Relaxed structures from a DFT study of these cases:
- dimethylbis(methylcyclopentadienyl)hafnium adsorbed on bare TiN(100)
- the reaction Hf(MeCp)2Me2 → Hf(MeCp)2Me* + Me* (Hf(MeCp)2Me2 = dimethylbis(methylcyclopentadienyl)hafnium) on bare TiN(100)
- the reaction Hf(MeCp)2Me2 → C14H19Hf* + H* (by C-H scission, with the H going to the surface's N; Hf(MeCp)2Me2 = dimethylbis(methylcyclopentadienyl)hafnium) on bare TiN(100)
- the reaction Hf(MeCp)2Me2 → Hf(MeCp)Me2* + MeCp* (Hf(MeCp)2Me2 = dimethylbis(methylcyclopentadienyl)hafnium) on bare TiN(100)
- the reaction Hf(MeCp)2Me2 → C14H19Hf* + H* (by C-H scission, on the surface's metal atoms; Hf(MeCp)2Me2 = dimethylbis(methylcyclopentadienyl)hafnium) on bare TiN(100)

They can include metastable forms and reference structures, such as a clean host or a free molecule. Learned potentials proposed many of the starting structures, and made any amorphous part.

A slab (C14H20HfN80Ti80), relaxed in r2SCAN+rVV10 with the first 80 atoms held:
195
Lattice="13.3585 0 0 0 13.3585 0 0 0 30" pbc="T T F"
N 0 0 6
N 6.679 0 6
Ti 4.676 0.668 6
Ti 11.355 0.668 6
N 2.672 1.336 6
N 9.351 1.336 6
Ti 0.668 2.004 6
Ti 7.347 2.004 6
N 5.343 2.672 6
N 12.023 2.672 6
Ti 3.34 3.34 6
Ti 10.019 3.34 6
N 1.336 4.008 6
N 8.015 4.008 6
Ti 6.011 4.676 6
Ti 12.691 4.676 6
N 4.008 5.343 6
N 10.687 5.343 6
Ti 2.004 6.011 6
Ti 8.683 6.011 6
N 0 6.679 6
N 6.679 6.679 6
Ti 4.676 7.347 6
Ti 11.355 7.347 6
N 2.672 8.015 6
N 9.351 8.015 6
Ti 0.668 8.683 6
Ti 7.347 8.683 6
N 5.343 9.351 6
N 12.023 9.351 6
Ti 3.34 10.019 6
Ti 10.019 10.019 6
N 1.336 10.687 6
N 8.015 10.687 6
Ti 6.011 11.355 6
Ti 12.691 11.355 6
N 4.008 12.023 6
N 10.687 12.023 6
Ti 2.004 12.691 6
Ti 8.683 12.691 6
Ti 0 0 8.112
Ti 6.679 0 8.112
N 4.676 0.668 8.112
N 11.355 0.668 8.112
Ti 2.672 1.336 8.112
Ti 9.351 1.336 8.112
N 0.668 2.004 8.112
N 7.347 2.004 8.112
Ti 5.343 2.672 8.112
Ti 12.023 2.672 8.112
N 3.34 3.34 8.112
N 10.019 3.34 8.112
Ti 1.336 4.008 8.112
Ti 8.015 4.008 8.112
N 6.011 4.676 8.112
N 12.691 4.676 8.112
Ti 4.008 5.343 8.112
Ti 10.687 5.343 8.112
N 2.004 6.011 8.112
N 8.683 6.011 8.112
Ti 0 6.679 8.112
Ti 6.679 6.679 8.112
N 4.676 7.347 8.112
N 11.355 7.347 8.112
Ti 2.672 8.015 8.112
Ti 9.351 8.015 8.112
N 0.668 8.683 8.112
N 7.347 8.683 8.112
Ti 5.343 9.351 8.112
Ti 12.023 9.351 8.112
N 3.34 10.019 8.112
N 10.019 10.019 8.112
Ti 1.336 10.687 8.112
Ti 8.015 10.687 8.112
N 6.011 11.355 8.112
N 12.691 11.355 8.112
Ti 4.008 12.023 8.112
Ti 10.687 12.023 8.112
N 2.004 12.691 8.112
N 8.683 12.691 8.112
N 0.001 0.001 10.24
N 6.677 0.002 10.239
Ti 4.674 0.669 10.228
Ti 11.353 0.666 10.226
N 2.671 1.336 10.24
N 9.35 1.335 10.239
Ti 0.668 2.004 10.226
Ti 7.347 2.005 10.227
N 5.343 2.671 10.238
N 12.023 2.674 10.241
Ti 3.342 3.343 10.225
Ti 10.019 3.339 10.225
N 1.336 4.007 10.241
N 8.017 4.009 10.239
Ti 6.014 4.673 10.224
Ti 12.694 4.684 10.232
N 4.006 5.346 10.239
N 10.687 5.341 10.24
Ti 1.991 6.012 10.233
Ti 8.682 6.013 10.226
N 0.001 6.681 10.24
N 6.681 6.678 10.238
Ti 4.68 7.346 10.227
Ti 11.366 7.341 10.232
N 2.673 8.014 10.234
N 9.355 8.016 10.239
Ti 0.668 8.683 10.231
Ti 7.347 8.683 10.22
N 5.339 9.353 10.239
N 12.021 9.351 10.234
Ti 3.328 10.026 10.231
Ti 10.017 10.022 10.226
N 1.335 10.687 10.24
N 8.015 10.686 10.239
Ti 6.013 11.354 10.225
Ti 12.704 11.354 10.233
N 4.009 12.022 10.24
N 10.688 12.023 10.24
Ti 2.001 12.683 10.23
Ti 8.679 12.692 10.224
Ti 0 0.003 12.237
Ti 6.679 0.001 12.236
Ti 2.673 1.334 12.236
Ti 9.351 1.336 12.236
Ti 5.343 2.671 12.236
Ti 12.022 2.673 12.236
Ti 1.336 4.005 12.236
Ti 8.015 4.007 12.236
Ti 4.012 5.343 12.233
Ti 10.686 5.343 12.236
Ti 6.682 6.679 12.236
Ti 2.676 8.014 12.222
Ti 9.347 8.015 12.233
Ti 5.346 9.351 12.233
Ti 12.018 9.352 12.222
Ti 8.015 10.687 12.235
Ti 4.01 12.026 12.236
Ti 10.682 12.025 12.233
Ti 13.357 6.678 12.279
Ti 1.339 10.689 12.279
N 4.676 0.669 12.393
N 11.354 0.668 12.394
N 0.668 2.004 12.392
N 7.347 2.004 12.392
N 3.34 3.34 12.394
N 10.018 3.339 12.391
N 6.013 4.675 12.392
N 12.689 4.67 12.39
N 2.015 6.009 12.383
N 8.682 6.011 12.392
N 4.677 7.347 12.398
N 11.344 7.352 12.38
N 0.668 8.683 12.352
N 7.348 8.683 12.39
N 3.351 10.014 12.379
N 10.017 10.02 12.397
N 6.012 11.355 12.391
N 12.679 11.357 12.382
N 2.006 12.697 12.389
N 8.683 12.691 12.392
H 0.949 6.811 14.443
H 0.387 10.559 14.444
H 12.576 7.348 14.518
H 2.123 10.032 14.501
C 0.091 7.022 15.095
C 1.253 10.353 15.087
H 2.568 5.554 15.177
H 12.093 11.779 15.18
H 3.638 8.1 15.295
H 11.061 9.223 15.365
H 13.179 6.077 15.579
H 1.522 11.299 15.569
C 2.568 5.545 16.27
C 3.154 8.068 16.265
C 11.566 9.278 16.323
C 12.126 11.805 16.272
Hf 0.686 8.686 16.491
H 1.713 4.954 16.601
H 3.475 5.03 16.596
H 11.223 12.316 16.617
H 12.984 12.41 16.569
C 2.541 6.926 16.832
C 12.184 10.433 16.854
H 3.429 10.143 17.023
H 11.335 7.212 17.121
C 3.055 9.143 17.18
C 11.702 8.218 17.252
C 2.011 7.321 18.086
C 12.749 10.064 18.102
C 2.352 8.683 18.312
C 12.429 8.703 18.357
H 1.489 6.672 18.775
H 13.286 10.728 18.765
H 12.699 8.142 19.238
H 2.11 9.261 19.19

A slab (C14H20HfN80Ti80), relaxed in r2SCAN+rVV10 with the first 80 atoms held:
195
Lattice="13.3585 0 0 0 13.3585 0 0 0 30" pbc="T T F"
N 0 0 6
N 6.679 0 6
Ti 4.676 0.668 6
Ti 11.355 0.668 6
N 2.672 1.336 6
N 9.351 1.336 6
Ti 0.668 2.004 6
Ti 7.347 2.004 6
N 5.343 2.672 6
N 12.023 2.672 6
Ti 3.34 3.34 6
Ti 10.019 3.34 6
N 1.336 4.008 6
N 8.015 4.008 6
Ti 6.011 4.676 6
Ti 12.691 4.676 6
N 4.008 5.343 6
N 10.687 5.343 6
Ti 2.004 6.011 6
Ti 8.683 6.011 6
N 0 6.679 6
N 6.679 6.679 6
Ti 4.676 7.347 6
Ti 11.355 7.347 6
N 2.672 8.015 6
N 9.351 8.015 6
Ti 0.668 8.683 6
Ti 7.347 8.683 6
N 5.343 9.351 6
N 12.023 9.351 6
Ti 3.34 10.019 6
Ti 10.019 10.019 6
N 1.336 10.687 6
N 8.015 10.687 6
Ti 6.011 11.355 6
Ti 12.691 11.355 6
N 4.008 12.023 6
N 10.687 12.023 6
Ti 2.004 12.691 6
Ti 8.683 12.691 6
Ti 0 0 8.112
Ti 6.679 0 8.112
N 4.676 0.668 8.112
N 11.355 0.668 8.112
Ti 2.672 1.336 8.112
Ti 9.351 1.336 8.112
N 0.668 2.004 8.112
N 7.347 2.004 8.112
Ti 5.343 2.672 8.112
Ti 12.023 2.672 8.112
N 3.34 3.34 8.112
N 10.019 3.34 8.112
Ti 1.336 4.008 8.112
Ti 8.015 4.008 8.112
N 6.011 4.676 8.112
N 12.691 4.676 8.112
Ti 4.008 5.343 8.112
Ti 10.687 5.343 8.112
N 2.004 6.011 8.112
N 8.683 6.011 8.112
Ti 0 6.679 8.112
Ti 6.679 6.679 8.112
N 4.676 7.347 8.112
N 11.355 7.347 8.112
Ti 2.672 8.015 8.112
Ti 9.351 8.015 8.112
N 0.668 8.683 8.112
N 7.347 8.683 8.112
Ti 5.343 9.351 8.112
Ti 12.023 9.351 8.112
N 3.34 10.019 8.112
N 10.019 10.019 8.112
Ti 1.336 10.687 8.112
Ti 8.015 10.687 8.112
N 6.011 11.355 8.112
N 12.691 11.355 8.112
Ti 4.008 12.023 8.112
Ti 10.687 12.023 8.112
N 2.004 12.691 8.112
N 8.683 12.691 8.112
N 0 0.001 10.239
N 6.679 0 10.239
Ti 4.675 0.668 10.226
Ti 11.353 0.664 10.223
N 2.672 1.337 10.238
N 9.351 1.337 10.239
Ti 0.668 2.003 10.225
Ti 7.347 2.003 10.226
N 5.345 2.671 10.238
N 12.023 2.674 10.238
Ti 3.344 3.337 10.223
Ti 10.022 3.35 10.232
N 1.334 4.008 10.237
N 8.016 4.007 10.239
Ti 6.014 4.674 10.223
Ti 12.682 4.691 10.243
N 4.006 5.344 10.239
N 10.686 5.344 10.242
Ti 1.995 6.015 10.228
Ti 8.693 6.008 10.229
N 0.001 6.679 10.242
N 6.681 6.679 10.239
Ti 4.674 7.348 10.222
Ti 11.364 7.333 10.243
N 2.671 8.016 10.239
N 9.353 8.015 10.237
Ti 0.663 8.673 10.232
Ti 7.342 8.685 10.223
N 12.023 9.349 10.239
N 5.342 9.351 10.238
Ti 3.34 10.02 10.226
Ti 10.021 10.02 10.226
N 1.336 10.685 10.24
N 8.015 10.686 10.238
Ti 6.011 11.355 10.225
Ti 12.692 11.357 10.225
N 4.007 12.023 10.239
N 10.687 12.022 10.238
Ti 2.005 12.694 10.224
Ti 8.681 12.687 10.224
Ti 0.001 -0.001 12.236
Ti 6.68 0 12.235
Ti 2.672 1.335 12.236
Ti 9.35 1.334 12.233
Ti 5.343 2.671 12.235
Ti 12.024 2.665 12.228
Ti 1.341 4.002 12.226
Ti 8.013 4.006 12.235
Ti 4.01 5.343 12.232
Ti 6.678 6.679 12.233
Ti 2.676 8.017 12.234
Ti 9.344 8.02 12.226
Ti 5.344 9.351 12.234
Ti 12.021 9.356 12.236
Ti 1.337 10.688 12.234
Ti 8.014 10.688 12.235
Ti 4.007 12.023 12.235
Ti 10.686 12.024 12.235
Ti 10.677 5.343 12.284
Ti 0.012 6.682 12.282
N 4.676 0.668 12.391
N 11.355 0.667 12.393
N 0.669 2.003 12.396
N 7.347 2.002 12.392
N 3.341 3.339 12.392
N 10.015 3.328 12.38
N 6.011 4.675 12.391
N 12.698 4.665 12.384
N 2.017 6.007 12.371
N 8.671 6.015 12.374
N 4.676 7.347 12.391
N 11.349 7.358 12.382
N 0.673 8.693 12.38
N 7.346 8.684 12.392
N 3.341 10.02 12.392
N 10.016 10.02 12.391
N 6.011 11.355 12.391
N 12.69 11.356 12.395
N 2.005 12.691 12.391
N 8.682 12.691 12.392
H 11.107 4.662 14.453
H 12.786 7.234 14.521
H 0.627 5.886 14.567
H 10.413 6.325 14.6
H 10.936 8.947 14.882
H 13.314 3.323 15.039
C 10.597 5.376 15.118
C 0.156 6.687 15.144
H 10.661 2.577 15.301
H 9.627 4.946 15.383
H 0.934 7.404 15.419
H 12.582 9.39 15.38
C 11.555 9.262 15.729
H 11.188 10.245 16.039
C 13.166 3.564 16.085
C 10.841 2.453 16.371
H 11.032 1.391 16.549
H 1.701 4.605 16.618
Hf 12.139 5.816 16.684
H 9.42 7.462 16.654
C 12.003 3.267 16.835
H 9.924 2.718 16.9
C 0.729 4.24 16.915
C 11.471 8.29 16.859
C 10.347 7.504 17.206
C 12.47 8.043 17.836
H 0.099 8.482 17.842
C 12.2 3.803 18.133
C 0.134 4.392 18.185
C 10.643 6.785 18.389
C 11.957 7.133 18.787
H 9.98 6.106 18.903
H 11.5 3.736 18.953
H 0.587 4.861 19.045
H 12.476 6.763 19.657

A slab (C14H20HfN80Ti80), relaxed in r2SCAN+rVV10 with the first 80 atoms held:
195
Lattice="13.3585 0 0 0 13.3585 0 0 0 30" pbc="T T F"
N 0 0 6
N 6.679 0 6
Ti 4.676 0.668 6
Ti 11.355 0.668 6
N 2.672 1.336 6
N 9.351 1.336 6
Ti 0.668 2.004 6
Ti 7.347 2.004 6
N 5.343 2.672 6
N 12.023 2.672 6
Ti 3.34 3.34 6
Ti 10.019 3.34 6
N 1.336 4.008 6
N 8.015 4.008 6
Ti 6.011 4.676 6
Ti 12.691 4.676 6
N 4.008 5.343 6
N 10.687 5.343 6
Ti 2.004 6.011 6
Ti 8.683 6.011 6
N 0 6.679 6
N 6.679 6.679 6
Ti 4.676 7.347 6
Ti 11.355 7.347 6
N 2.672 8.015 6
N 9.351 8.015 6
Ti 0.668 8.683 6
Ti 7.347 8.683 6
N 5.343 9.351 6
N 12.023 9.351 6
Ti 3.34 10.019 6
Ti 10.019 10.019 6
N 1.336 10.687 6
N 8.015 10.687 6
Ti 6.011 11.355 6
Ti 12.691 11.355 6
N 4.008 12.023 6
N 10.687 12.023 6
Ti 2.004 12.691 6
Ti 8.683 12.691 6
Ti 0 0 8.112
Ti 6.679 0 8.112
N 4.676 0.668 8.112
N 11.355 0.668 8.112
Ti 2.672 1.336 8.112
Ti 9.351 1.336 8.112
N 0.668 2.004 8.112
N 7.347 2.004 8.112
Ti 5.343 2.672 8.112
Ti 12.023 2.672 8.112
N 3.34 3.34 8.112
N 10.019 3.34 8.112
Ti 1.336 4.008 8.112
Ti 8.015 4.008 8.112
N 6.011 4.676 8.112
N 12.691 4.676 8.112
Ti 4.008 5.343 8.112
Ti 10.687 5.343 8.112
N 2.004 6.011 8.112
N 8.683 6.011 8.112
Ti 0 6.679 8.112
Ti 6.679 6.679 8.112
N 4.676 7.347 8.112
N 11.355 7.347 8.112
Ti 2.672 8.015 8.112
Ti 9.351 8.015 8.112
N 0.668 8.683 8.112
N 7.347 8.683 8.112
Ti 5.343 9.351 8.112
Ti 12.023 9.351 8.112
N 3.34 10.019 8.112
N 10.019 10.019 8.112
Ti 1.336 10.687 8.112
Ti 8.015 10.687 8.112
N 6.011 11.355 8.112
N 12.691 11.355 8.112
Ti 4.008 12.023 8.112
Ti 10.687 12.023 8.112
N 2.004 12.691 8.112
N 8.683 12.691 8.112
N 0 -0.001 10.244
N 6.68 0 10.239
Ti 4.677 0.664 10.227
Ti 11.368 0.667 10.236
N 2.672 1.336 10.23
N 9.353 1.335 10.239
Ti 0.661 1.99 10.237
Ti 7.344 2.006 10.223
N 5.342 2.672 10.239
N 12.023 2.672 10.236
Ti 3.341 3.341 10.225
Ti 10.02 3.339 10.228
N 1.335 4.005 10.24
N 8.015 4.008 10.239
Ti 6.011 4.677 10.225
Ti 12.69 4.675 10.229
N 4.008 5.344 10.239
N 10.686 5.343 10.238
Ti 2.006 6.015 10.222
Ti 8.683 6.012 10.227
N 0 6.679 10.239
N 6.679 6.68 10.24
Ti 4.676 7.348 10.226
Ti 11.354 7.345 10.223
N 2.672 8.018 10.239
N 9.351 8.015 10.239
Ti 0.667 8.681 10.223
Ti 7.347 8.684 10.226
N 5.344 9.351 10.239
N 12.024 9.354 10.24
Ti 3.342 10.021 10.228
Ti 10.019 10.017 10.224
N 1.336 10.686 10.238
N 8.017 10.687 10.239
Ti 6.013 11.353 10.227
Ti 12.694 11.369 10.233
N 4.006 12.023 10.237
N 10.687 12.023 10.241
Ti 1.993 12.694 10.233
Ti 8.683 12.691 10.225
Ti 6.68 0.001 12.235
Ti 2.679 1.337 12.221
Ti 9.347 1.336 12.232
Ti 5.345 2.673 12.236
Ti 12.018 2.677 12.239
Ti 1.338 4.012 12.231
Ti 8.015 4.007 12.236
Ti 4.009 5.344 12.236
Ti 10.686 5.345 12.234
Ti 0 6.681 12.235
Ti 6.68 6.679 12.236
Ti 2.672 8.014 12.236
Ti 9.352 8.015 12.235
Ti 5.343 9.351 12.236
Ti 12.022 9.351 12.235
Ti 1.335 10.679 12.23
Ti 8.015 10.687 12.236
Ti 4.009 12.023 12.237
Ti 10.685 12.021 12.236
Ti 0 13.355 12.299
N 4.677 0.669 12.389
N 11.345 0.67 12.383
N 0.675 2.018 12.377
N 7.347 2.004 12.391
N 3.341 3.341 12.39
N 10.017 3.341 12.389
N 6.012 4.676 12.391
N 12.691 4.678 12.395
N 2.004 6.012 12.392
N 8.683 6.011 12.393
N 4.676 7.347 12.391
N 11.354 7.348 12.39
N 0.668 8.682 12.389
N 7.347 8.683 12.391
N 3.339 10.018 12.393
N 10.018 10.019 12.391
N 12.688 11.344 12.382
N 6.013 11.355 12.395
N 2.014 12.688 12.368
N 8.682 12.691 12.391
H 0.146 0.955 14.426
H 2.649 1.601 14.678
H 0.829 12.672 14.669
H 11.319 1.851 14.828
H 2.857 12.032 14.811
C 0.115 0.049 15.048
H 12.306 3.319 15.038
H 12.466 12.987 15.051
H 4.552 12.397 15.156
C 11.559 2.672 15.511
H 10.648 3.267 15.628
C 3.56 12.282 15.612
C 2.778 1.403 15.733
C 3.172 0.178 16.322
H 3.61 11.434 16.295
H 2.294 3.392 16.599
C 12.035 2.156 16.828
C 2.573 2.36 16.75
H 10.968 0.215 17.02
Hf 0.764 0.7 17.1
C 11.625 0.953 17.457
H 0.04 3.758 17.538
H 1.437 11.351 17.472
C 3.197 0.387 17.721
C 12.922 2.807 17.717
H 13.091 11.565 17.886
C 2.831 1.726 17.991
C 0.73 12.005 17.993
H 3.445 12.994 18.455
C 12.229 0.876 18.731
C 13.045 2.018 18.892
H 2.775 2.187 18.966
H 0.984 11.963 19.058
H 12.114 0.073 19.44
H 0.28 2.259 19.761

A slab (C14H20HfN80Ti80), relaxed in r2SCAN+rVV10 with the first 80 atoms held:
195
Lattice="13.3585 0 0 0 13.3585 0 0 0 30" pbc="T T F"
N 0 0 6
N 6.679 0 6
Ti 4.676 0.668 6
Ti 11.355 0.668 6
N 2.672 1.336 6
N 9.351 1.336 6
Ti 0.668 2.004 6
Ti 7.347 2.004 6
N 5.343 2.672 6
N 12.023 2.672 6
Ti 3.34 3.34 6
Ti 10.019 3.34 6
N 1.336 4.008 6
N 8.015 4.008 6
Ti 6.011 4.676 6
Ti 12.691 4.676 6
N 4.008 5.343 6
N 10.687 5.343 6
Ti 2.004 6.011 6
Ti 8.683 6.011 6
N 0 6.679 6
N 6.679 6.679 6
Ti 4.676 7.347 6
Ti 11.355 7.347 6
N 2.672 8.015 6
N 9.351 8.015 6
Ti 0.668 8.683 6
Ti 7.347 8.683 6
N 5.343 9.351 6
N 12.023 9.351 6
Ti 3.34 10.019 6
Ti 10.019 10.019 6
N 1.336 10.687 6
N 8.015 10.687 6
Ti 6.011 11.355 6
Ti 12.691 11.355 6
N 4.008 12.023 6
N 10.687 12.023 6
Ti 2.004 12.691 6
Ti 8.683 12.691 6
Ti 0 0 8.112
Ti 6.679 0 8.112
N 4.676 0.668 8.112
N 11.355 0.668 8.112
Ti 2.672 1.336 8.112
Ti 9.351 1.336 8.112
N 0.668 2.004 8.112
N 7.347 2.004 8.112
Ti 5.343 2.672 8.112
Ti 12.023 2.672 8.112
N 3.34 3.34 8.112
N 10.019 3.34 8.112
Ti 1.336 4.008 8.112
Ti 8.015 4.008 8.112
N 6.011 4.676 8.112
N 12.691 4.676 8.112
Ti 4.008 5.343 8.112
Ti 10.687 5.343 8.112
N 2.004 6.011 8.112
N 8.683 6.011 8.112
Ti 0 6.679 8.112
Ti 6.679 6.679 8.112
N 4.676 7.347 8.112
N 11.355 7.347 8.112
Ti 2.672 8.015 8.112
Ti 9.351 8.015 8.112
N 0.668 8.683 8.112
N 7.347 8.683 8.112
Ti 5.343 9.351 8.112
Ti 12.023 9.351 8.112
N 3.34 10.019 8.112
N 10.019 10.019 8.112
Ti 1.336 10.687 8.112
Ti 8.015 10.687 8.112
N 6.011 11.355 8.112
N 12.691 11.355 8.112
Ti 4.008 12.023 8.112
Ti 10.687 12.023 8.112
N 2.004 12.691 8.112
N 8.683 12.691 8.112
N 6.681 0.001 10.24
Ti 4.672 0.67 10.225
Ti 11.352 0.658 10.23
N 2.67 1.337 10.238
N 9.35 1.334 10.239
Ti 0.67 2.008 10.223
Ti 7.346 2.005 10.226
N 5.342 2.672 10.239
N 12.022 2.672 10.239
Ti 3.34 3.342 10.226
Ti 10.017 3.337 10.222
N 1.336 4.01 10.239
N 8.014 4.007 10.238
Ti 6.011 4.675 10.227
Ti 12.692 4.678 10.223
N 4.008 5.345 10.239
N 10.688 5.343 10.239
Ti 2.005 6.011 10.226
Ti 8.681 6.008 10.223
N 0.001 6.681 10.239
N 6.681 6.678 10.238
Ti 4.679 7.346 10.225
Ti 11.357 7.357 10.229
N 2.67 8.015 10.241
N 9.352 8.019 10.237
Ti 0.658 8.688 10.233
Ti 7.346 8.683 10.226
N 12.023 9.35 10.242
N 5.343 9.352 10.239
Ti 3.342 10.018 10.225
Ti 10.036 10.028 10.243
N 1.333 10.688 10.239
N 8.018 10.686 10.238
Ti 12.676 11.347 10.243
Ti 6.008 11.356 10.223
N 4.008 12.022 10.239
N 10.687 12.025 10.242
Ti 2.004 12.689 10.225
Ti 8.693 12.687 10.232
N 0.001 13.357 10.237
Ti 0.004 0.008 12.228
Ti 6.677 0.002 12.233
Ti 2.673 1.336 12.234
Ti 9.35 1.338 12.235
Ti 5.342 2.671 12.236
Ti 12.022 2.674 12.232
Ti 1.337 4.007 12.235
Ti 8.014 4.008 12.235
Ti 4.008 5.345 12.236
Ti 10.687 5.342 12.232
Ti 0.002 6.675 12.234
Ti 6.681 6.678 12.236
Ti 2.671 8.015 12.234
Ti 9.345 8.009 12.226
Ti 5.341 9.35 12.236
Ti 1.342 10.69 12.235
Ti 8.008 10.686 12.227
Ti 4.01 12.025 12.235
Ti 12.028 9.34 12.283
Ti 10.686 12.033 12.283
N 4.675 0.669 12.393
N 11.358 0.68 12.376
N 0.668 2.006 12.391
N 7.346 2.005 12.392
N 3.34 3.34 12.391
N 10.019 3.34 12.39
N 6.011 4.676 12.392
N 12.69 4.675 12.391
N 2.005 6.011 12.392
N 8.682 6.01 12.393
N 4.675 7.347 12.391
N 11.351 7.334 12.371
N 0.678 8.679 12.38
N 7.347 8.683 12.395
N 3.341 10.019 12.395
N 10.008 10.012 12.383
N 6.011 11.355 12.393
N 12.701 11.361 12.384
N 2.006 12.693 12.39
N 8.672 12.694 12.38
H 10.018 11.585 14.441
H 11.232 8.769 14.532
H 12.636 9.899 14.563
H 11.663 12.308 14.638
H 0.714 11.87 14.895
H 8.67 9.363 14.964
C 10.706 12.098 15.131
C 12.033 9.189 15.151
H 7.912 12.017 15.236
H 12.696 8.367 15.433
H 10.251 13.054 15.401
H 1.442 10.354 15.453
C 1.143 11.359 15.762
C 8.884 9.501 16.017
H 2.051 11.905 16.033
C 7.745 11.813 16.296
H 6.679 11.604 16.424
H 9.927 7.612 16.558
Hf 11.111 10.537 16.686
C 8.556 10.653 16.771
C 9.549 8.578 16.855
C 0.188 11.316 16.909
H 7.975 12.722 16.854
H 12.61 13.331 16.859
C 12.705 12.369 17.34
H 0.491 9.276 17.738
C 0 10.236 17.807
C 9.657 9.159 18.137
C 9.056 10.446 18.081
C 12.01 11.947 18.499
C 12.424 10.625 18.793
H 8.957 11.135 18.907
H 10.102 8.699 19.005
H 11.304 12.535 19.066
H 12.089 10.024 19.623

A slab (C14H20HfN80Ti80), relaxed in r2SCAN+rVV10 with the first 80 atoms held:
195
Lattice="13.3585 0 0 0 13.3585 0 0 0 30" pbc="T T F"
N 0 0 6
N 6.679 0 6
Ti 4.676 0.668 6
Ti 11.355 0.668 6
N 2.672 1.336 6
N 9.351 1.336 6
Ti 0.668 2.004 6
Ti 7.347 2.004 6
N 5.343 2.672 6
N 12.023 2.672 6
Ti 3.34 3.34 6
Ti 10.019 3.34 6
N 1.336 4.008 6
N 8.015 4.008 6
Ti 6.011 4.676 6
Ti 12.691 4.676 6
N 4.008 5.343 6
N 10.687 5.343 6
Ti 2.004 6.011 6
Ti 8.683 6.011 6
N 0 6.679 6
N 6.679 6.679 6
Ti 4.676 7.347 6
Ti 11.355 7.347 6
N 2.672 8.015 6
N 9.351 8.015 6
Ti 0.668 8.683 6
Ti 7.347 8.683 6
N 5.343 9.351 6
N 12.023 9.351 6
Ti 3.34 10.019 6
Ti 10.019 10.019 6
N 1.336 10.687 6
N 8.015 10.687 6
Ti 6.011 11.355 6
Ti 12.691 11.355 6
N 4.008 12.023 6
N 10.687 12.023 6
Ti 2.004 12.691 6
Ti 8.683 12.691 6
Ti 0 0 8.112
Ti 6.679 0 8.112
N 4.676 0.668 8.112
N 11.355 0.668 8.112
Ti 2.672 1.336 8.112
Ti 9.351 1.336 8.112
N 0.668 2.004 8.112
N 7.347 2.004 8.112
Ti 5.343 2.672 8.112
Ti 12.023 2.672 8.112
N 3.34 3.34 8.112
N 10.019 3.34 8.112
Ti 1.336 4.008 8.112
Ti 8.015 4.008 8.112
N 6.011 4.676 8.112
N 12.691 4.676 8.112
Ti 4.008 5.343 8.112
Ti 10.687 5.343 8.112
N 2.004 6.011 8.112
N 8.683 6.011 8.112
Ti 0 6.679 8.112
Ti 6.679 6.679 8.112
N 4.676 7.347 8.112
N 11.355 7.347 8.112
Ti 2.672 8.015 8.112
Ti 9.351 8.015 8.112
N 0.668 8.683 8.112
N 7.347 8.683 8.112
Ti 5.343 9.351 8.112
Ti 12.023 9.351 8.112
N 3.34 10.019 8.112
N 10.019 10.019 8.112
Ti 1.336 10.687 8.112
Ti 8.015 10.687 8.112
N 6.011 11.355 8.112
N 12.691 11.355 8.112
Ti 4.008 12.023 8.112
Ti 10.687 12.023 8.112
N 2.004 12.691 8.112
N 8.683 12.691 8.112
N 6.679 0.001 10.244
N 13.357 0 10.238
Ti 4.684 0.664 10.227
Ti 11.346 0.672 10.228
N 2.673 1.336 10.238
N 9.352 1.335 10.243
Ti 0.666 2.004 10.221
Ti 7.357 1.994 10.244
N 5.345 2.671 10.238
N 12.021 2.673 10.24
Ti 3.335 3.342 10.223
Ti 10.012 3.332 10.236
N 1.334 4.008 10.238
N 8.016 4.005 10.236
Ti 6.017 4.675 10.229
Ti 12.691 4.675 10.226
N 4.008 5.342 10.239
N 10.687 5.342 10.24
Ti 2.003 6.012 10.224
Ti 8.683 6.009 10.228
N 0 6.679 10.238
N 6.679 6.679 10.239
Ti 4.674 7.345 10.224
Ti 11.356 7.35 10.224
N 2.672 8.015 10.239
N 9.351 8.015 10.239
Ti 0.669 8.682 10.225
Ti 7.347 8.682 10.226
N 5.344 9.353 10.24
N 12.023 9.352 10.239
Ti 3.34 10.019 10.226
Ti 10.017 10.019 10.225
N 1.338 10.687 10.238
N 8.015 10.689 10.237
Ti 6.017 11.363 10.234
Ti 12.696 11.353 10.222
N 4.009 12.022 10.239
N 10.686 12.024 10.236
Ti 2.005 12.691 10.222
Ti 8.674 12.702 10.241
Ti 0.001 0.001 12.232
Ti 2.669 1.336 12.231
Ti 5.335 2.675 12.226
Ti 12.025 2.673 12.235
Ti 1.336 4.008 12.235
Ti 8.016 4.01 12.242
Ti 4.005 5.345 12.234
Ti 10.69 5.346 12.233
Ti 0 6.68 12.235
Ti 6.678 6.682 12.234
Ti 2.672 8.015 12.235
Ti 9.351 8.014 12.234
Ti 5.342 9.351 12.234
Ti 12.024 9.35 12.234
Ti 1.335 10.687 12.235
Ti 8.019 10.684 12.236
Ti 4.004 12.022 12.235
Ti 10.696 12.019 12.224
Ti 9.362 1.331 12.279
Ti 6.667 13.357 12.28
N 4.663 0.672 12.371
N 11.366 0.664 12.376
N 0.668 2.004 12.391
N 7.341 2.011 12.384
N 3.338 3.34 12.393
N 10.025 3.346 12.386
N 6.006 4.678 12.389
N 12.692 4.677 12.392
N 2.004 6.012 12.391
N 8.684 6.013 12.393
N 4.675 7.348 12.392
N 11.356 7.347 12.393
N 0.668 8.683 12.391
N 7.348 8.682 12.395
N 3.339 10.018 12.392
N 10.023 10.017 12.384
N 6.007 11.347 12.385
N 12.692 11.354 12.392
N 2.003 12.691 12.391
N 8.688 12.683 12.381
H 6.381 0.968 14.541
H 8.82 1.758 14.513
H 7.175 4.008 14.615
H 9.807 0.271 14.723
H 9.026 11.301 14.665
H 6.938 12.621 14.653
H 8.921 3.879 14.986
C 6.475 0.095 15.202
C 9.455 1.184 15.212
H 7.575 10.432 15.214
H 10.326 1.803 15.447
C 7.936 4.116 15.397
C 8.582 10.748 15.501
H 5.463 13.141 15.472
H 9.186 9.847 15.635
H 7.947 5.173 15.677
H 5.488 2.668 16.146
C 7.583 3.267 16.573
C 8.56 11.57 16.745
Hf 7.932 0.713 16.788
C 6.329 2.666 16.824
H 10.629 12.376 16.847
C 9.648 12.291 17.29
H 6.481 11.308 17.479
C 7.465 11.728 17.629
C 8.398 3.028 17.71
H 9.423 3.352 17.824
C 6.36 2.077 18.113
C 9.232 12.882 18.508
H 5.549 1.546 18.589
C 7.638 2.324 18.668
C 7.877 12.523 18.721
H 9.843 0.128 19.16
H 7.981 2.005 19.64
H 7.266 12.811 19.562
